First-principles data

We ran PBEsol on Hf1 Nb4 Ta3 [Cmmm, orthorhombic] and found that its N(E) within ~0.4 eV of EF is 1.444 states/eV per atom and its relative energy E_rel (reference: P4/mmm ordering) is -2.222 meV atom⁻¹.
We ran HISS on Mn1 Pt9 Ta2 [P4/mmm, tetragonal] and found that its N(E) within ~0.4 eV of EF is 0.151 states/eV per atom, its spin polarisation of the electronic states near the Fermi level is 0.41 % and its maximum site-projected spin moment is 4.592 μB.
We ran PBEsol on Ti3VN2 [Imma] and found that its N(E) within ~0.4 eV of EF is 0.583 states/eV per atom.
We ran AM05 on Ge4 Mo1 Nb4 Ta1 Zr2 [I4mm, tetragonal] and found that its N(E) within ~0.4 eV of EF is 0.555 states/eV per atom.
We ran r2SCAN on Al4 Co1 U1 [P6̄2m, hexagonal] (+3% [0001] uniaxial strain) (remark: doubtful) and found that its N(E) within ~0.4 eV of EF is 0.605 states/eV per atom, its spin polarisation of the electronic states near the Fermi level is 29.78 %, its maximum site-projected spin moment is 2.022 μB, its elastic strain energy is 7.588 meV atom⁻¹ and its applied uniaxial stress (σ > 0 for tension) is 4.984 GPa.
We ran LDA on Se2 Sn1 Te2 Zr1 [P3̄m1, trigonal] and found that its N(E) within ~0.4 eV of EF is 0.307 states/eV per atom.
We ran r2SCAN on C2 Cr3 N5 Ti4 [R3m, rhombohedral] and found that its N(E) within ~0.4 eV of EF is 0.395 states/eV per atom, its spin polarisation of the electronic states near the Fermi level is 27.99 % and its maximum site-projected spin moment is 2.675 μB.
We ran MS0 on Ca1 O8 Pt4 [R3̄m, rhombohedral] and found that its N(E) within ~0.4 eV of EF is 0.640 states/eV per atom.
We ran rev-vdW-DF2 on Cr2 Ga2 S5 [P6₃/mmc, hexagonal] and found that its N(E) within ~0.4 eV of EF is 0.519 states/eV per atom, its spin polarisation of the electronic states near the Fermi level is 14.48 % and its maximum site-projected spin moment is 2.682 μB.
When B2 Ga5 P4 Sb3 [R3m, rhombohedral] is calculated with PBEsol, the N(E) within ~0.4 eV of EF is 0.106 states/eV per atom.
We ran PBEsol on Al1 In5 P3 Sb3 [Amm2, orthorhombic] (+1.6% [010] uniaxial strain) and found that its N(E) within ~0.4 eV of EF is 0.371 states/eV per atom, its elastic strain energy is 2.154 meV atom⁻¹ and its applied uniaxial stress (σ > 0 for tension) is 1.810 GPa.
When Lu1 Na1 Te2 [P3m1, trigonal] (ordered, space group P3m1, 38% unlike pairs) is calculated with mTASK, the N(E) within ~0.4 eV of EF is 0.190 states/eV per atom.